Calculated properties

r²SCAN run on Rh interstitial in a-GeS2, q = 0, cell-to-cell mean (remark: a learned potential made the glass) finished: Bader charge of Rh at the transition state of migration = 0.52 e, transition-state total magnetic moment for migration = 1 Bohr magnetons, nearest-neighbor distance of Rh at the transition state of migration = 2.31 angstrom, saddle-point strain energy of the amorphous network during migration = 2.37 eV